{"compound": "Co4MgY", "space_group": "F-43m", "method": "r2SCAN meta-GGA", "mean Bader basin volume (Y) [Å³]": 14.3, "mean Bader basin volume (Mg) [Å³]": 5.9, "mean Bader basin volume (Co) [Å³]": 16.6}